pristine Ru(0001), Al atom (bonded to 3 N, and to 3 Ru of the surface) of intact adsorbed Al(NMe2)3, adsorption density 0.99 nm⁻² by PBEsol ΔSCF on r²SCAN+rVV10 geometries (remark: its lab check passed, but had no case like this; its calibration, in a metal, may not carry over) → E_B(Al 2p3/2) (E_F = 0, calibrated to one experimental line) 73.24 eV
Ir(111)-(2×2) with 0.25 ML of O in fcc sites, O atom (bonded to H and C, and to Ir of the surface) of intact adsorbed hexafluoroacetylacetone (enol), adsorption density 0.98 nm⁻² by r²SCAN ΔSCF on r²SCAN+rVV10 geometries (remark: its lab check passed, but had no case like this; a bond of the surface opens) → E_B(O 1s) (E_F = 0, calibrated to one experimental line) 532.64 eV
rutile phase of GeO₂, stress-free, space group P42/mnm, the ideal rutile cell's axes a ≤ b by PBEsol (remark: the same calculation in PBEsol on the r2SCAN+rVV10 structure missed its lab check) → clamped-ion permittivity ε_∞,a 4.30, b-axis optical permittivity 4.30, ε^∞_cc 4.61
the gas-phase dissociation NbO2 → NbO + O by ωB97M-V//ωB97X-D3(BJ) (remark: not checked against measurements) → bond dissociation energy (BDE) at 0 K 6.37 eV
orthorhombic (Pca2_1) HfO₂(001) ferroelectric capacitor with Ta-terminated TaN(111) electrodes at zero bias, d = 8 cation planes, B1-phase TaN strained to be commensurate with the film, one domain, abrupt junctions, P referred to the cubic fluorite parent phase by TASK on r²SCAN+rVV10 geometries (remark: the same calculation in HSE06 missed its lab check; an electrode reconstructed) → electron SBH at the interface on the tail side of the polarization vector 1.65 eV, electron Schottky barrier height with polarization pointing toward the interface 2.38 eV, hole Schottky barrier height with polarization pointing away from the interface 4.23 eV, E_F − E_V at the interface that the polarisation points towards 3.49 eV
Si–O bond cleavage in SiH(OSiH₃)₂–OSiH₃ (HSQ cluster model) by OH⁻ in aqueous solution, microsolvated by 3 extra waters, 1 mol/L etchant, associative route by ωB97M-V/SMD//B3LYP-D4 (remark: this method missed its lab check) → ΔE‡_elec(gas) contribution to ΔG‡ (25 °C) -75.1 kJ/mol, continuum solvation correction ΔΔG_solv to the free-energy barrier at 25 °C 51.1 kJ/mol, ZPE correction to the activation free energy at 25 °C 3.4 kJ/mol, thermal enthalpy part of the Gibbs energy barrier at 25 °C -2.9 kJ/mol, −TΔS contribution to ΔG‡ at 25 °C 62.3 kJ/mol
otherwise clean Si(001)-2×1, with one P atom in the nearest like top site that isn't bonded to the site, reaction PH2* → PH* + H* (decomposition of an adsorbed fragment; the group's H moves to a surface Si atom that is two bonds from its site, and its P atom bonds to a surface Si atom that is bonded to its site) at the two atoms of one dimer (Si-PH2 and Si-H), 2.36 nm² cell by r²SCAN+rVV10 (remark: not checked against measurements; a bare dimer is flat rather than buckled in some state) → reaction energy to the product at the most stable site found -0.63 eV
[Ni(P₂O₇)(H₂O)₄]2− in water, octahedral, triplet, ligand bound by 2 phosphoryl O; ligand, in any protonation state: pyrophosphate by B3LYP-D4/C-PCM with no outer waters → bond length from Ni to the ligand's phosphoryl O 2.044 Å, length of the shortest Ni–OH₂ bond 2.117 Å, longest Ni–OH2 bond length 2.127 Å
bare W(110), surface W atom (bonded to 10 W, and to C and W of the adsorbate; 0.2 Å above the adsorbate-free surface's top heavy atom; one of 3 alike) beside reacted W(CO)6 (split into C5O5W (on W) and CO (on W)), coverage 0.88 per nm² by r²SCAN+rVV10 (remark: other products may be lower) → d_min(W–W) 2.71 Å, longest W–W bond 3.22 Å, d(W–C_ads) 1.95 Å, bond length from surface W to adsorbate W 3.34 Å
single K atom on freestanding monolayer h-BN with a tetravacancy (one B and its three nearest neighbours missing) by HSE06+rVV10 on r²SCAN+rVV10 geometries (remark: the same calculation in r2SCAN+rVV10 missed its lab check) → E_b at the lowest-energy site, relative to the free atom (positive = bound) 0.72 eV, E_TS (through-sheet penetration, free atom = 0) 1.80 eV, energy of the most strongly bound site measured from the adatom state on the pristine sheet -0.53 eV, transition-state energy for passing through the sheet, relative to an adatom on the pristine sheet 1.99 eV
splitting of surface-bound Rh(CH₃C(CH₂)CH₃)(PF₃)₂ into Rh(PF₃)₂ and CH₃C(CH₂)CH₃ adsorbates on the aluminum/rhodium-terminated (110) face of RhAl by harmonic transition-state theory on r²SCAN+rVV10//rev-vdW-DF2 (remark: the same calculation in rev-vdW-DF2 missed its lab check on barriers; no saddle was found on the path) → log10 of the reverse reaction rate per site in s⁻¹ at unit coverages and 300 °C 9.1
V₃CP [Cmcm], relaxed using the r2SCAN functional, a the shortest axis and b the longest by PBEsol → resistivity–mean free path product for transport along a, constant-λ approximation 10.1 ×10⁻¹⁶ Ω m², (ρ₀λ)_b, constant mean free path 20.1 ×10⁻¹⁶ Ω m², ρ₀λ product along c (constant mean free path approximation) 8.45 ×10⁻¹⁶ Ω m², ρλ product (constant mean free path, from the direction-averaged conductivity) 11.2 ×10⁻¹⁶ Ω m²
cubic BAs, migration of the N interstitial, path: the lowest for long-range travel, charge -1 by r2SCAN (remark: a rival form or path lies close; not checked against measurements) → minimum eigenvalue of ΔP_ij = P_ij(saddle) − ⟨P_ij(ground state)⟩, averaged over orientations, P being the elastic dipole tensor (positive for expansion) -9.4 eV, middle eigenvalue of ΔP = P_saddle − ⟨P_ground state⟩, with ⟨ ⟩ the average over orientations (positive for lattice expansion) -0.2 eV, highest principal value of the activation elastic dipole tensor (saddle point minus orientation-averaged ground state, positive for expansion) 12.0 eV
reaction Ti(N(CH3)2)4* → Ti(N(CH3)2)3* + N(CH3)2* on Si-terminated C54-TiSi2(111) precovered with 17.6 Ti per nm², supercell area of 1.82 nm² by r²SCAN+rVV10//rev-vdW-DF2 (remark: the same calculation in rev-vdW-DF2 missed its lab check on clean surfaces' barriers; the barrier may be too high, as the path starts above the reactants' lowest state; the program warned about an electronic state; the clean surface was searched harder than the layer; it binds differently on the clean surface) → coverage-induced shift of the transition-state energy from its clean-surface value, both relative to the gas phase -1.61 eV
am-InGaZnO₄, O atom (bonded to 2 In and 1 Zn; 2.81 Å from the defect) at an O vacancy holding one H (charge -1; as H on metal; the missing O was bonded to 1 In, 1 Ga and 1 Zn; nearest metals Zn at 2.0 Å, In at 2.1 Å, Ga at 2.2 Å, Ga at 2.6 Å and Ga at 2.9 Å) by r2SCAN (remark: not checked against measurements; a learned potential made the glass; it may ionize in a larger cell; metals trap two of the electrons, and in HSE06 such forms are almost never as stable as charge +1; without the cell's charged background, about 0.2 eV higher per unit of positive charge; with the core hole its sign may differ) → initial-state ΔBE(O 1s) vs. the O mean in the defect-free film -0.37 eV, O 1s binding energy shift without final-state effects, relative to the same atom in the absence of the defect -0.09 eV
a 3-atom Mo cluster on monolayer h-BN, unreacted with the surface by PBEsol (remark: the same calculation in r2SCAN+rVV10 missed its lab check) → energy of the heaped or upright form less the flat-lying form 0.52 eV
α-PdCl₂(110) surface, reaction Pd* + CO(g) → Pd(CO)* at a top Pd atom (originally bonded to 4 Cl), 1.55 nm² supercell by rev-vdW-DF2//r²SCAN+rVV10 (remark: not checked against measurements) → reaction energy of ligand uptake -0.29 eV
CHCC on N-terminated ε-TaN(10-11) by RPBE//rev-vdW-DF2 (remark: the same calculation in rev-vdW-DF2 missed its lab check) → formation energy relative to CH₄(g) and H₂(g) 4.24 eV
gas-phase reaction TiCl3(OSiH3) → TiCl2(OSiH3) + Cl by a collision-limit estimate on r²SCAN-D4//PBE0-D3(BJ) (remark: not checked against measurements) → log10 of an upper bound on the high-pressure rate constant in s⁻¹ at 200 °C -27.8, log10 of an upper bound on the high-pressure rate constant in s⁻¹ at 300 °C -19.8, log10 of an upper bound on the high-pressure rate constant in s⁻¹ at 400 °C -14.2
HCl adsorbed on the clean InP(110) surface, adsorbed as the whole molecule, 0.68 per square nanometre by ωB97M-V//r²SCAN+rVV10 (remark: the same calculation in r2SCAN+rVV10 missed its lab check; at best metastable, as a reacted form is lower in r2SCAN+rVV10) → E_ads (negative for stable adsorption) -0.38 eV
wurtzite ZnO [P63mc], C on O's site, neutral, 2 unpaired electrons, 1e20 defects/cm³ by r²SCAN + T-matrix and Boltzmann transport (remark: this method missed its lab check; leaves out scattering by the defect's spin or reorientation; the change in the bonds probably reaches beyond the atoms calculated) → average phonon-defect scattering rate at 1.5 THz due to force-constant changes only 7.9 ns⁻¹, average phonon-defect scattering rate at 2 THz due to force-constant changes only 22 ns⁻¹, average phonon-defect scattering rate at 3 THz due to force-constant changes only 25 ns⁻¹, average phonon-defect scattering rate at 4 THz due to force-constant changes only 18 ns⁻¹
indium-doped wurtzite Al₀.₇₅Sc₀.₂₅N (16.7% of cation sites), 0 GPa, one Al₂₈Sc₁₂In₈N₄₈ quasirandom supercell, lowest of the unconstrained ferroelectric switching paths found, 48 formula units by LDA (remark: not checked against measurements) → switching barrier E_b 76.7 meV per formula unit
reaction CoH(PF3)4(g) + 2 SiH2I2(g) → CoSi(s) + SiI4(g) + 4 PF3(g) + 5/2 H2(g) by rev-vdW-DF2 (remark: this method missed its lab check, putting depositions too far uphill) → electronic energy of reaction 0.70 eV, free energy change of the reaction at 200 °C, 1 bar of each gas -2.55 eV, free energy change of the reaction at 300 °C, 1 bar of each gas -3.16 eV, free energy change of the reaction at 400 °C, 1 bar of each gas -3.76 eV
isolated silicon adatom on an unsupported 2H-MoTe₂ monolayer by r²SCAN+rVV10 (remark: the same atoms are lower as another defect; such values missed their lab check) → acceptor level (0/−) above E_v 1.34 eV, acceptor level (0/−) below E_c -0.17 eV, Fermi-level position of the 0/-1 charge-state transition, with the vacuum level as zero -3.73 eV, double acceptor level (−/2−) above E_v 1.73 eV, double acceptor level (−/2−) below E_c -0.56 eV, Fermi-level position of the -1/-2 charge-state transition, with the vacuum level as zero -3.34 eV